DFT results

Within PBEsol on HSE06 geometries, Zn on Si's site in β-Si3N4 in P63/m (charge -1, spin 1/2, about Cs symmetry, nucleus: Si with 4 N at 1.73 to 1.74 Å, 3.34 Å from the atom with the most spin, mean of 2 alike) (remark: the isotropic part lacks core polarization) is found to have an isotropic ²⁹Si hyperfine coupling a of 3.00 MHz and an axial ²⁹Si hyperfine coupling b (A∥ = a + 2b) of -0.50 MHz. one adsorbed Mo atom on the bare (100) surface of MgO was studied in transition-state theory on r2SCAN+rVV10 (remark: this method missed its lab check on barriers), where its rate per path of hopping in the easiest direction (25 °C) equals 2.4e+09 s⁻¹, its rate per path of hopping in the easiest direction (100 °C) equals 7.8e+09 s⁻¹ and its rate per path of hopping in the easiest direction (250 °C) equals 3e+10 s⁻¹.